Computed values

Q: What does DFT (r2SCAN) give for Al2 Hf6 N1 P1 (No. 12) (in the Ti6Al2PN lattice)?
A: The D(E) averaged from about 0.2 eV below to about 0.2 eV above E_F is 0.425 states/eV per atom.

Q: What does rev-vdW-DF2 give for Nb4 Pt3 Rh1 (No. 47)?
A: The D(E) averaged from about 0.2 eV below to about 0.2 eV above E_F is 0.631 states/eV per atom.

Q: What does hybrid DFT (HSE06) give for Y2AsBi (P4/mmm) (on the lattice of Y2AsSb)?
A: The D(E) averaged from about 0.2 eV below to about 0.2 eV above E_F is 0.068 states/eV per atom.

Q: What does HSEsol+SOC give for Mg2ZnAl2 (P2/m) (remark: doubtful)?
A: The D(E) averaged from about 0.2 eV below to about 0.2 eV above E_F is 0.298 states/eV per atom.